## fluorinated bixbyite In2O3(111), with 3.4 bridging F per nm², F atom (in F5Mo; bonded to Mo; one of 3 alike) of reacted MoF6 (split into F5MoO (with O from the slab, on In) and F (on In)), coverage 0.56 per nm²
PBEsol ΔSCF on r2SCAN+rVV10 geometries results
remark: not checked against measurements; other products may be lower; less sure, as electrons probably drifted into a level that the hole pulls down
core-level F 1s binding-energy shift (relative to F bonded to Mo in gaseous MoF6): -1.96 eV

## monoclinic O2Zr (P21/c), Se_O defect, at the O site with 3 Zr neighbors (average distance 2.09 Å), spin moment 0 μB in the +2 charge state and 1 μB in the +1 charge state, with the +2 charge state in a metastable structure
HSE06 results
remark: it has rearranged away from the named sites; one charge is never the lowest (negative U); such values missed their lab check
relaxation energy (charge +2, from the geometry of charge +1): 1.97 eV
Huang Rhys factor (charge +2, from the geometry of charge +1): 54
effective phonon energy (charge +2, along the +2/+1 configuration coordinate): 33 meV
relaxation energy (charge +1, from the geometry of charge +2): 1.93 eV
Huang Rhys factor (charge +1, from the geometry of charge +2): 77
effective phonon energy (charge +1, along the +2/+1 configuration coordinate): 23 meV

## diamond cubic Si, nearest-neighbor Te_Si–O_i pair, charge +1, spin 1/2, about Cs symmetry, nucleus: Te with 4 Si at 2.58 to 2.68 Å, part of the defect, 2.68 Å from the atom with the most spin
HSE06 results
remark: probably depends on the cell's size; the isotropic part lacks core polarization; in a test radical the isotropic part was over 25% off the all-electron value
principal ¹²⁵Te hyperfine value (smallest in size): -3136 MHz
principal ¹²⁵Te hyperfine value (middle in size): -3178 MHz
principal ¹²⁵Te hyperfine value (largest in size): -3215 MHz

## amorphous SiO2 surface with 4.1 OH groups per nm², band of the antisymmetric C-H stretch of CH3 bonded to N (mixed with the antisymmetric C-H stretch of CH3 bonded to C; the higher in wavenumber of 2 such; 2 modes per cell) at the reacting site before the step (O)2Hf(NEtMe)2* + H2O → (O)2Hf(NEtMe)(OH)* + HNEtMe (earlier: Hf(NEtMe)4 binds at O-H and loses NEtMe as HNEtMe, then the grafted group loses NEtMe as HNEtMe to another O-H), computational cell 1.5 nm² in area
rev-vdW-DF2 results
remark: one small patch, and a learned potential made the glass
mean length of the stretching bonds: 1.101 Å

## amorphous In-Zn oxide (In:Zn = 1:3), O atom (neighbours Zn at 2.00 Å (which has 3 O), Zn at 2.04 Å (4 O), In at 2.12 Å (5 O), In at 2.17 Å (6 O); 2.07 Å from the defect) at an O vacancy holding one H (charge +1; as H on metal; the missing O was bonded to 3 In and 1 Zn; nearest metals In at 2.0 Å, In at 2.3 Å, Zn at 2.6 Å, In at 2.7 Å and In at 3.6 Å)
LAK ΔSCF on r2SCAN geometries results
remark: not checked against measurements; a learned potential made the glass; without the cell's charged background, about 0.2 eV higher per unit of positive charge
core-level O 1s binding-energy shift (relative to its element's mean in the defect-free film): 0.21 eV

## Si2CN4 (Aea2), Mg on C's site
DD-RSH-CAM results
zero phonon line (hole capture at charge -2): 4.44 eV
relaxation energy (hole capture at charge -2): 2.07 eV
mean phonon energy (hole capture at charge -2): 61 meV
classical barrier to nonradiative capture (hole capture at charge -2): 0.68 eV
emission peak if radiative (hole capture at charge -2): 2.37 eV
emission width at 300 K (hole capture at charge -2): 0.92 eV

## decomposition of surface-bound SiH4 to surface-bound SiH3 and H on Mo(321) with 10.8 coadsorbed F atoms per nm², slab area 1.11 × 10⁻¹⁴ cm² per cell
optB88-vdW//rev-vdW-DF2 results
remark: the same calculation in rev-vdW-DF2 missed its lab check on clean surfaces' barriers; the saddle has no imaginary mode on a rigid slab; the layer rearranges into a higher form than its reference, and a lower one may exist; the clean surface's value is doubtful
energy of the transition state less that on the clean surface, both relative to the gas: 1.58 eV

## B1 MgO, nearest-neighbor Sc_Mg–Vac_O pair, most stable geometry for each charge state
DD-r2SCAN results
remark: the supercell may bias an open shell's anisotropy; not checked against measurements
lowest principal value of the elastic dipole (positive if it expands the crystal) (charge 0): 6.9 eV
middle principal value of the elastic dipole (positive if it expands the crystal) (charge 0): 7.8 eV
highest principal value of the elastic dipole (positive if it expands the crystal) (charge 0): 11.4 eV